Simulation summary

Co(CO)3(NO) adsorbed on bare NiSi(010), in the setting Pnma, whose b is the shortest axis, coverage 0.89 per nm², intact by r2SCAN+rVV10 (remark: partly dissociated, with a bond stretched by over 18%; the thin slab distorts; the surface is metastable, as it has a lower form; a bond of the surface opens) => largest change in Co-N bond length on adsorption 0.383 angstrom, largest change in N-O bond length on adsorption 0.346 angstrom, largest change in Co-C bond length on adsorption 0.052 angstrom